Relaxed structures from a DFT study of Si on Al's site at the Sb core of the 30° Shockley partial in AlSb (F-43m)

They can include metastable forms and reference structures, such as a clean host or a free molecule. Learned potentials proposed many of the starting structures, and made any amorphous part.

The host after the guest has left (288 Al and 288 Sb atoms), relaxed in r2SCAN:
576
Lattice="23.3494 -21.4254 1.0394 22.1577 21.4254 -0.9375 0 0 17.4789" pbc="T T T"
Sb 13.623 10.265 -0.391
Al 16.166 11.138 -0.255
Al 31.304 11.124 -0.345
Sb 18.733 6.68 -0.212
Sb 26.313 6.652 -0.179
Al 28.83 7.535 -0.239
Al 21.263 7.553 -0.175
Sb 21.236 10.228 -0.184
Sb 28.798 10.207 -0.243
Al 23.762 11.105 -0.179
Sb 16.193 13.819 -0.222
Al 26.288 14.661 -0.168
Al 26.381 3.979 -0.122
Sb 23.766 13.782 -0.133
Al 18.732 14.698 -0.14
Sb 26.328 17.341 -0.068
Sb 18.8 17.374 -0.039
Al 21.336 18.274 -0.004
Al 14.067 -3.142 0.19
Al 29.261 -3.123 0.251
Sb 31.919 -7.547 0.432
Al 11.633 -6.732 0.414
Sb 11.579 -4.06 0.35
Sb 34.476 -3.897 0.422
Al 34.454 -6.599 0.531
Sb 9.134 -7.644 0.62
Al 6.715 -3.29 0.717
Al 37.044 -3.058 0.923
Sb 7.119 -0.661 1.009
Sb 44.893 -0.472 1.232
Al 4.559 0.426 1.275
Al 42.405 0.456 1.271
Sb 37.237 -0.402 1.393
Sb 4.709 3.101 1.427
Al 7.288 3.893 1.61
Al 37.597 4.079 1.627
Sb 7.3 6.608 1.613
Sb 37.631 6.743 1.655
Al 9.82 7.566 1.726
Sb 12.38 3.102 1.835
Sb 35.091 3.246 1.815
Al 32.595 7.594 1.794
Sb 32.577 10.251 1.807
Al 12.357 11.191 1.768
Al 14.939 3.993 1.94
Sb 14.905 6.679 1.869
Sb 30.098 6.66 1.937
Sb 17.435 10.242 1.941
Al 12.464 0.433 2
Al 30.158 3.985 2.004
Sb 22.526 6.655 2.016
Al 25.047 7.531 2.008
Al 17.446 7.561 1.958
Sb 25.009 10.201 2.002
Al 19.97 11.121 1.999
Al 27.527 11.07 1.954
Sb 27.505 13.734 1.999
Sb 19.987 13.8 2.044
Sb 32.752 -0.452 2.117
Sb 20.07 3.107 2.053
Sb 27.648 3.092 2.067
Al 22.594 3.983 2.073
Al 22.517 14.684 2.063
Al 25.1 18.259 2.149
Sb 9.897 -0.655 2.226
Sb 17.695 -0.454 2.163
Sb 25.27 -0.471 2.201
Al 20.206 0.437 2.178
Al 27.789 0.421 2.173
Sb 22.575 17.362 2.164
Sb 22.907 -4.022 2.345
Al 17.843 -3.126 2.324
Sb 20.424 -18.291 2.419
Al 22.948 -17.392 2.402
Sb 20.46 -7.576 2.437
Al 22.983 -6.696 2.439
Sb 15.34 -4.027 2.376
Al 25.433 -3.142 2.369
Sb 23.01 -14.716 2.469
Al 17.985 -13.805 2.51
Al 25.537 -13.824 2.503
Sb 17.978 -11.132 2.515
Sb 25.558 -11.148 2.505
Al 20.497 -10.25 2.481
Sb 28.077 -7.584 2.512
Al 15.407 -6.701 2.477
Sb 30.564 -4.007 2.479
Al 33.094 -3.073 2.536
Al 12.932 -10.28 2.613
Al 28.091 -10.261 2.57
Sb 12.904 -7.612 2.583
Al 30.608 -6.681 2.59
Al 10.284 -3.28 2.566
Al 35.075 0.707 2.625
Sb 33.179 -11.164 2.706
Sb 35.727 -7.539 2.748
Al 7.857 -6.836 2.837
Sb 7.829 -4.191 2.929
Al 38.279 -6.689 2.992
Sb 38.342 -4.011 3.087
Al 40.908 -3.137 3.197
Sb 3.114 -0.483 3.315
Al 0.623 0.461 3.329
Sb 41.196 -0.47 3.454
Al 38.69 0.4 3.54
Sb 38.828 3.103 3.762
Al 36.368 7.63 3.85
Sb 8.617 3.064 3.878
Sb 11.116 6.694 3.94
Al 11.13 4.013 4.009
Al 33.879 4.168 4.006
Sb 33.838 6.807 3.99
Al 13.645 7.601 4.035
Sb 13.635 10.287 3.978
Al 31.316 11.08 4.019
Al 28.834 7.537 4.129
Sb 28.798 10.205 4.127
Al 16.174 11.158 4.115
Sb 13.806 -0.469 4.238
Sb 16.241 3.115 4.152
Sb 31.432 3.099 4.176
Al 18.779 3.994 4.215
Al 26.38 3.976 4.247
Sb 26.317 6.648 4.19
Sb 18.723 6.67 4.156
Al 21.255 7.546 4.194
Sb 21.231 10.222 4.185
Al 23.757 11.101 4.192
Sb 16.194 13.839 4.151
Sb 23.76 13.778 4.238
Al 18.736 14.71 4.234
Al 26.28 14.654 4.202
Al 16.348 0.439 4.28
Al 31.518 0.404 4.323
Sb 23.864 3.092 4.268
Sb 26.311 17.33 4.303
Sb 18.803 17.387 4.343
Sb 21.478 -0.46 4.377
Sb 29.012 -0.467 4.4
Al 8.959 0.427 4.407
Al 23.997 0.421 4.377
Al 21.346 18.287 4.371
Sb 19.11 -4.013 4.524
Al 14.06 -3.133 4.54
Al 21.627 -3.131 4.516
Sb 24.203 -18.29 4.58
Al 19.173 -17.4 4.623
Al 26.745 -17.397 4.625
Sb 24.258 -7.589 4.638
Al 19.189 -6.686 4.616
Sb 26.723 -4.033 4.58
Al 29.249 -3.127 4.627
Sb 19.232 -14.72 4.683
Sb 26.811 -14.72 4.685
Al 21.752 -13.829 4.663
Sb 21.76 -11.151 4.668
Al 24.286 -10.266 4.686
Al 16.713 -10.246 4.704
Sb 16.675 -7.575 4.663
Al 26.789 -6.708 4.682
Sb 11.598 -4.104 4.723
Al 29.354 -13.841 4.783
Sb 29.377 -11.154 4.765
Sb 14.2 -11.132 4.792
Sb 31.922 -7.548 4.799
Al 11.639 -6.77 4.784
Sb 34.491 -3.899 4.787
Al 31.912 -10.241 4.866
Al 34.459 -6.603 4.898
Sb 9.147 -7.69 4.979
Al 6.651 -3.183 5.144
Al 35.122 0.709 5.241
Al 37.077 -3.093 5.273
Sb 6.717 -0.506 5.399
Al 4.312 0.504 5.513
Sb 44.936 -0.46 5.644
Sb 37.441 -0.469 5.738
Al 42.408 0.444 5.691
Sb 4.67 3.155 5.771
Al 7.236 4.043 5.941
Al 37.618 4.083 5.958
Sb 7.267 6.714 5.955
Sb 37.636 6.745 6.01
Sb 35.129 3.226 6.135
Al 9.816 7.583 6.093
Al 12.358 11.194 6.14
Sb 12.462 3.127 6.22
Sb 14.928 6.708 6.243
Al 32.59 7.605 6.206
Sb 32.574 10.26 6.205
Al 14.984 4.033 6.322
Al 30.152 3.991 6.343
Sb 30.095 6.664 6.308
Al 17.462 7.579 6.33
Sb 17.444 10.255 6.309
Al 27.535 11.084 6.324
Sb 20.06 3.105 6.419
Sb 27.644 3.093 6.437
Al 22.588 3.98 6.442
Sb 22.525 6.654 6.384
Al 25.048 7.533 6.374
Sb 25.015 10.206 6.37
Al 19.977 11.128 6.369
Sb 19.996 13.806 6.412
Sb 27.526 13.754 6.366
Al 22.523 14.693 6.434
Sb 17.637 -0.449 6.506
Sb 32.955 -0.395 6.469
Al 20.17 0.432 6.529
Al 12.732 0.477 6.485
Sb 22.588 17.373 6.538
Al 25.115 18.276 6.515
Sb 10.309 -0.512 6.59
Sb 25.253 -0.474 6.586
Al 27.758 0.422 6.571
Sb 15.323 -4.018 6.741
Sb 22.906 -4.023 6.717
Al 17.828 -3.119 6.692
Al 25.43 -3.142 6.74
Sb 20.425 -18.298 6.797
Al 22.953 -17.4 6.784
Sb 23.017 -14.723 6.845
Al 20.497 -10.249 6.849
Sb 20.46 -7.576 6.806
Al 15.401 -6.695 6.845
Al 22.981 -6.695 6.809
Sb 30.587 -3.989 6.844
Al 17.988 -13.801 6.874
Al 25.551 -13.84 6.88
Sb 25.565 -11.159 6.878
Sb 17.979 -11.131 6.883
Al 28.102 -10.278 6.946
Sb 28.089 -7.592 6.884
Al 10.343 -3.18 6.889
Al 33.123 -3.041 6.894
Al 12.931 -10.281 6.993
Sb 12.902 -7.614 6.967
Al 30.619 -6.671 6.957
Sb 33.18 -11.151 7.078
Sb 35.724 -7.537 7.122
Al 7.888 -6.822 7.176
Sb 7.904 -4.17 7.231
Al 38.273 -6.687 7.373
Sb 38.323 -4.007 7.481
Al 40.885 -3.128 7.574
Al 8.076 0.434 7.583
Sb 3.256 -0.478 7.757
Sb 41.087 -0.452 7.847
Al 0.723 0.443 7.757
Al 38.576 0.482 7.978
Sb 8.492 3.062 8.107
Sb 38.805 3.157 8.142
Al 36.374 7.602 8.217
Al 11.069 3.944 8.333
Sb 11.079 6.644 8.301
Sb 33.867 6.704 8.349
Sb 13.622 10.265 8.348
Al 33.879 4.035 8.352
Al 13.617 7.571 8.402
Al 31.304 11.124 8.394
Sb 16.263 3.125 8.533
Sb 31.397 3.121 8.536
Sb 18.733 6.679 8.528
Al 28.83 7.535 8.5
Sb 28.798 10.207 8.497
Al 16.166 11.138 8.485
Sb 16.193 13.819 8.518
Al 31.6 0.46 8.616
Sb 23.863 3.092 8.638
Al 18.793 4.005 8.593
Al 26.381 3.98 8.617
Sb 26.312 6.652 8.561
Al 21.263 7.552 8.565
Sb 21.236 10.228 8.555
Al 23.762 11.105 8.56
Sb 23.766 13.782 8.606
Al 18.732 14.698 8.599
Al 26.288 14.661 8.571
Sb 13.923 -0.468 8.702
Sb 21.454 -0.461 8.736
Sb 29.086 -0.458 8.74
Al 23.974 0.419 8.748
Al 16.425 0.455 8.711
Sb 26.328 17.341 8.671
Sb 18.8 17.374 8.7
Al 21.336 18.274 8.736
Sb 19.106 -4.016 8.886
Sb 26.731 -4.024 8.946
Al 14.068 -3.142 8.93
Al 21.622 -3.131 8.884
Sb 24.226 -18.299 8.961
Al 19.168 -17.391 8.994
Al 26.768 -17.408 9.014
Al 21.747 -13.823 9.028
Sb 21.759 -11.145 9.035
Al 24.286 -10.261 9.05
Sb 16.671 -7.58 9.029
Sb 24.262 -7.584 9.004
Al 19.186 -6.691 8.984
Al 26.793 -6.7 9.045
Al 29.262 -3.123 8.99
Sb 19.226 -14.712 9.051
Sb 26.823 -14.729 9.078
Al 16.71 -10.254 9.073
Sb 11.58 -4.06 9.089
Al 29.369 -13.862 9.195
Sb 14.2 -11.155 9.161
Sb 29.382 -11.169 9.156
Al 31.91 -10.24 9.241
Sb 31.919 -7.547 9.171
Al 11.633 -6.732 9.153
Sb 34.476 -3.897 9.162
Al 34.454 -6.599 9.271
Sb 9.134 -7.644 9.359
Al 6.714 -3.29 9.456
Al 37.044 -3.058 9.663
Sb 7.118 -0.661 9.749
Sb 44.893 -0.472 9.971
Al 4.559 0.426 10.015
Al 42.405 0.456 10.01
Sb 37.237 -0.403 10.133
Sb 4.709 3.1 10.166
Al 7.288 3.893 10.349
Al 37.597 4.079 10.366
Sb 7.3 6.608 10.352
Sb 37.631 6.743 10.395
Al 9.82 7.566 10.466
Al 32.595 7.594 10.534
Sb 32.577 10.251 10.547
Al 12.357 11.191 10.508
Sb 12.38 3.102 10.574
Sb 35.091 3.246 10.554
Sb 14.905 6.679 10.608
Al 12.465 0.433 10.739
Al 14.939 3.993 10.679
Al 30.158 3.985 10.743
Sb 30.098 6.66 10.676
Al 25.047 7.531 10.748
Al 17.446 7.561 10.697
Sb 17.435 10.242 10.68
Sb 25.009 10.201 10.741
Al 19.97 11.121 10.738
Al 27.527 11.07 10.693
Sb 27.505 13.734 10.739
Sb 20.071 3.107 10.792
Sb 27.648 3.093 10.806
Al 22.594 3.983 10.813
Sb 22.526 6.655 10.756
Sb 19.987 13.8 10.784
Al 22.517 14.684 10.802
Sb 17.696 -0.454 10.903
Sb 25.27 -0.471 10.94
Sb 32.752 -0.452 10.856
Al 20.206 0.437 10.917
Al 27.789 0.421 10.912
Sb 22.575 17.362 10.904
Al 25.1 18.259 10.888
Sb 9.898 -0.655 10.966
Al 22.948 -17.392 11.142
Sb 15.341 -4.027 11.115
Sb 22.907 -4.022 11.085
Al 17.843 -3.126 11.063
Al 25.433 -3.142 11.108
Sb 20.424 -18.291 11.158
Sb 23.01 -14.716 11.208
Al 17.985 -13.805 11.25
Al 25.537 -13.824 11.243
Sb 25.558 -11.148 11.244
Al 20.497 -10.25 11.221
Sb 20.46 -7.576 11.176
Al 15.407 -6.701 11.217
Al 22.983 -6.696 11.178
Sb 30.564 -4.007 11.219
Sb 17.978 -11.132 11.254
Al 28.09 -10.261 11.31
Sb 12.904 -7.612 11.322
Sb 28.077 -7.584 11.251
Al 30.608 -6.681 11.329
Al 10.285 -3.279 11.306
Al 33.094 -3.073 11.276
Sb 33.179 -11.164 11.445
Al 12.932 -10.28 11.352
Al 35.075 0.707 11.364
Sb 35.727 -7.539 11.488
Al 7.857 -6.836 11.576
Al 38.279 -6.689 11.732
Sb 7.83 -4.191 11.668
Sb 38.342 -4.011 11.826
Al 40.908 -3.136 11.937
Sb 3.114 -0.483 12.055
Al 0.623 0.461 12.068
Sb 41.196 -0.47 12.194
Al 38.689 0.4 12.28
Sb 38.828 3.103 12.502
Sb 8.617 3.064 12.617
Al 36.368 7.63 12.589
Al 11.13 4.013 12.748
Al 33.88 4.168 12.745
Sb 11.116 6.694 12.68
Sb 33.838 6.807 12.73
Sb 13.635 10.287 12.718
Al 13.645 7.601 12.774
Al 31.316 11.081 12.759
Sb 16.241 3.115 12.892
Sb 31.432 3.099 12.915
Sb 26.317 6.648 12.93
Sb 18.723 6.67 12.895
Al 21.255 7.546 12.933
Al 28.834 7.537 12.869
Sb 21.231 10.222 12.925
Sb 28.798 10.205 12.866
Al 23.757 11.102 12.931
Al 16.174 11.158 12.855
Sb 16.194 13.839 12.89
Al 26.28 14.654 12.942
Sb 13.806 -0.469 12.978
Al 16.348 0.439 13.02
Sb 23.864 3.092 13.008
Al 18.779 3.994 12.955
Al 26.38 3.976 12.987
Sb 23.76 13.778 12.977
Al 18.736 14.71 12.973
Sb 26.311 17.33 13.043
Sb 21.479 -0.46 13.116
Sb 29.013 -0.467 13.139
Al 8.959 0.427 13.146
Al 23.997 0.421 13.117
Al 31.518 0.404 13.062
Sb 18.803 17.387 13.083
Al 21.346 18.287 13.111
Sb 24.203 -18.29 13.32
Sb 19.11 -4.013 13.263
Sb 26.723 -4.033 13.32
Al 14.06 -3.133 13.28
Al 21.627 -3.131 13.255
Al 19.173 -17.4 13.363
Al 26.745 -17.397 13.365
Sb 19.232 -14.72 13.422
Sb 26.811 -14.72 13.425
Al 21.752 -13.829 13.402
Sb 21.76 -11.151 13.407
Al 24.286 -10.266 13.425
Al 16.713 -10.246 13.444
Sb 16.675 -7.575 13.403
Sb 24.259 -7.589 13.377
Al 19.189 -6.686 13.356
Al 26.789 -6.708 13.422
Al 29.249 -3.127 13.367
Al 29.354 -13.841 13.522
Sb 29.378 -11.154 13.504
Sb 14.2 -11.132 13.531
Sb 31.922 -7.548 13.538
Al 11.639 -6.769 13.523
Sb 11.599 -4.104 13.463
Sb 34.491 -3.899 13.526
Al 31.912 -10.241 13.606
Al 34.459 -6.603 13.637
Sb 9.147 -7.69 13.718
Al 6.652 -3.183 13.884
Al 37.077 -3.093 14.013
Al 35.122 0.709 13.98
Sb 6.717 -0.506 14.139
Al 4.312 0.505 14.252
Sb 44.936 -0.46 14.384
Al 42.408 0.444 14.43
Sb 37.441 -0.469 14.478
Sb 4.67 3.155 14.51
Al 7.236 4.043 14.681
Al 37.618 4.083 14.697
Sb 7.268 6.714 14.695
Sb 37.636 6.746 14.749
Al 9.816 7.583 14.833
Sb 35.129 3.226 14.874
Al 32.59 7.605 14.945
Sb 32.574 10.261 14.945
Al 12.358 11.194 14.88
Sb 12.462 3.128 14.959
Sb 14.928 6.708 14.982
Sb 30.095 6.664 15.048
Sb 17.444 10.256 15.048
Al 14.984 4.033 15.061
Al 30.152 3.991 15.082
Sb 22.525 6.654 15.124
Al 25.048 7.533 15.114
Al 17.463 7.579 15.07
Sb 25.015 10.206 15.109
Al 19.977 11.128 15.108
Al 27.535 11.084 15.063
Sb 27.526 13.754 15.106
Sb 17.637 -0.449 15.245
Sb 32.955 -0.395 15.209
Al 12.732 0.477 15.224
Sb 20.06 3.105 15.159
Sb 27.644 3.093 15.177
Al 22.588 3.98 15.181
Sb 19.996 13.806 15.152
Al 22.524 14.693 15.173
Sb 10.309 -0.512 15.33
Sb 25.253 -0.473 15.326
Al 20.17 0.432 15.269
Al 27.758 0.422 15.31
Sb 22.588 17.373 15.277
Al 25.115 18.276 15.255
Al 17.828 -3.119 15.431
Sb 20.425 -18.297 15.536
Al 22.954 -17.4 15.523
Sb 20.46 -7.576 15.546
Al 22.981 -6.695 15.548
Sb 15.323 -4.018 15.48
Sb 22.906 -4.023 15.457
Al 25.43 -3.142 15.48
Sb 23.017 -14.722 15.585
Al 17.988 -13.801 15.613
Al 25.551 -13.84 15.62
Sb 25.565 -11.159 15.617
Sb 17.979 -11.131 15.622
Al 20.497 -10.249 15.589
Sb 28.089 -7.592 15.623
Al 15.401 -6.695 15.585
Sb 30.587 -3.989 15.583
Al 10.343 -3.18 15.628
Al 33.123 -3.041 15.633
Al 12.931 -10.281 15.733
Al 28.102 -10.278 15.685
Sb 12.902 -7.614 15.707
Al 30.619 -6.671 15.697
Sb 33.18 -11.151 15.817
Sb 35.724 -7.537 15.861
Al 7.889 -6.822 15.915
Sb 7.904 -4.17 15.971
Al 38.273 -6.687 16.112
Sb 38.323 -4.007 16.221
Al 40.885 -3.128 16.314
Al 8.076 0.435 16.322
Sb 3.256 -0.478 16.497
Al 0.723 0.443 16.497
Sb 41.087 -0.452 16.586
Al 38.576 0.482 16.718
Sb 8.493 3.063 16.847
Sb 38.805 3.157 16.881
Sb 11.079 6.645 17.04
Al 36.374 7.602 16.957
Al 11.07 3.944 17.072
Al 33.879 4.035 17.091
Sb 33.867 6.704 17.089
Al 13.617 7.571 17.141
Sb 16.263 3.125 17.272
Sb 31.397 3.122 17.275
Al 18.793 4.005 17.332
Sb 13.922 -0.468 17.441
Al 31.6 0.46 17.355
Sb 23.863 3.092 17.377
Sb 21.454 -0.461 17.475
Sb 29.086 -0.459 17.479
Al 23.974 0.419 17.488
Al 16.425 0.455 17.45
Sb 19.106 -4.016 17.626
Al 21.622 -3.131 17.623
Sb 24.226 -18.299 17.7
Al 19.168 -17.391 17.733
Sb 24.262 -7.584 17.743
Al 19.186 -6.691 17.724
Sb 26.731 -4.024 17.685
Al 26.768 -17.408 17.753
Sb 19.226 -14.712 17.79
Sb 26.823 -14.729 17.817
Al 21.747 -13.823 17.768
Sb 21.759 -11.145 17.775
Al 16.71 -10.254 17.812
Al 24.286 -10.261 17.789
Sb 16.671 -7.58 17.769
Al 26.793 -6.7 17.784
Al 29.369 -13.862 17.934
Sb 14.2 -11.155 17.901
Sb 29.382 -11.169 17.895
Al 31.91 -10.24 17.98
